Calculated properties

Q: What does r²SCAN give for BaSr2Pd [Pnna]?
A: The minimum Sr–Pd interatomic distance is 3.05 angstrom and the minimum Ba–Pd interatomic distance is 3.12 angstrom.

Q: What does r²SCAN give for V3WS6 [P6322]?
A: The minimum V–S interatomic distance is 2.36 angstrom and the minimum W–S interatomic distance is 2.40 angstrom.